First-principles data

Compound; System; Theory; Remark; Shift of the vacuum level by the adsorbate (relative to the adsorbate-free surface) [eV]
SiO2(101) (α-cristobalite, single SiOH: 4.9 nm⁻²); adsorbed product of the step Ga-O-H* + Hf(NMe2)4 → Ga-O-Hf(NMe2)3* + HNMe2 (earlier: GaMe3 binds at O-H and loses Me as CH4, then H2O replaces the grafted group's Me with OH, releasing CH4 (twice)), areal coverage of 0.61 per square nanometer; r²SCAN on r²SCAN+rVV10 geometries; the product may have lower forms; -0.63